Si(100)-(2×1):H with one H bonded to each Si of every dimer, band of the antisymmetric Al-C stretch of CH3 bonded to Al (mixed with the rock of CH3 bonded to Al; one mode per cell) at the reacting site after the step Si-H* + AlMe3 → Si-AlMe2* + CH4, computational cell 1.2 nm² in area | r2SCAN+rVV10 (remark: the product may have lower forms) | avg. bond length (stretching bonds) 1.951 Å | Cartesian spring constant between the bonded atoms along the internuclear axis 12.2 eV/Å² | band composition (share of the assigned motion) 68 %
β-Si3N4(0001) with surface densities of 6.0 nm⁻² for NH2 and 6.0 nm⁻² for NH, band of the N-H stretch of hydrogen-bonded NH2 bonded to Mo and Si (one mode per cell) at the reacting site after the step Mo(CO)6 → Mo(CO)5* + CO, computational cell 1.5 nm² in area | DFT-PBEsol (remark: the product may have lower forms) | avg. bond length (stretching bonds) 1.044 Å
GaN(0001) surface with 75% of the surface Ga sites terminated by OH and 25% by H2O, band of the Ga-O stretch of OH bonded to Ga (mixed with the torsion of OH bonded to Ga; motion of the slab's own bonds; 10 modes per cell), computational cell 1.0 nm² in area | r2SCAN+rVV10 (remark: the slab has an unscreened polarization field) | avg. bond length (stretching bonds) 1.849 Å | Cartesian spring constant between the bonded atoms along the internuclear axis 14.4 eV/Å² | band composition (share of the assigned motion) 71 %
a-SiO2 with 4.1 surface OH sites per nm², band of the Si-O stretch of OH bonded to Si (mixed with the motion of the slab's own bonds; the higher in wavenumber of 2 such; 2 modes per cell) at the reacting site before the step O-H* + O-Hf(C5H5)(NMe2)2* → (O)2Hf(C5H5)(NMe2)* + HNMe2 (earlier: HfCp(NMe2)3 binds at O-H and loses NMe2 as HNMe2), computational cell 1.5 nm² in area | r2SCAN+rVV10 (remark: one small patch, and a learned potential made the glass) | avg. bond length (stretching bonds) 1.601 Å | Cartesian spring constant between the bonded atoms along the internuclear axis 30.5 eV/Å² | band composition (share of the assigned motion) 62 %
AlN(10-10), with one NH2 on each top Al and one H on each top N, band of the N-H stretch of NH bonded to Al and Hf (one mode per cell) at the reacting site after the step N-H* + Hf(NEtMe)4 → N-Hf(NEtMe)3* + HNEtMe, 0.9 nm² cell | r2SCAN+rVV10 (remark: the product may have lower forms) | avg. bond length (stretching bonds) 1.024 Å
H-covered In0.5Ga0.5P(001)-2×2, band of the antisymmetric P-H stretch of PH2 bonded to P (one mode per cell) at the reacting site after the step PH3(g) + H* → PH2* + H2(g) (at a surface P atom; with one H on each dimer), computational cell 1.3 nm² in area | DFT-PBEsol (remark: the product may have lower forms) | avg. bond length (stretching bonds) 1.435 Å
otherwise H-covered Ge(110), band of the symmetric P-H stretch of PH2 bonded to Ge (one mode per cell) at the reacting site after the step PH3(g) → PH2* + H* (at two bonded surface atoms (bare Ge and bare Ge)), 1.4 nm² cell | rev-vdW-DF2 (remark: the product may have lower forms) | avg. bond length (stretching bonds) 1.434 Å
hydroxylated α-Al2O3(0001), with 15.3 bridging OH per nm², band of the Si-O stretch of O bonded to two Al and Si (mixed with the skeletal bend at Si bonded to two C, N and O; one mode per cell) at the reacting site after the step O-H* + SiMe2(NMe2)2 → O-SiMe2(NMe2)* + HNMe2, 1.4 nm² cell | DFT-PBEsol (remark: the product may have lower forms) | avg. bond length (stretching bonds) 1.652 Å
hydroxylated (-111) surface of monoclinic HfO2 with 2.3 terminal OH/nm² and 2.3 bridging OH/nm², band of the Hf-O stretch of OH bonded to Hf (mixed with the torsion of OH bonded to Hf; one mode per cell) at the reacting site before the step OH* + EtSH → SEt* + H2O, computational cell 1.3 nm² in area | DFT-PBEsol | avg. bond length (stretching bonds) 2.049 Å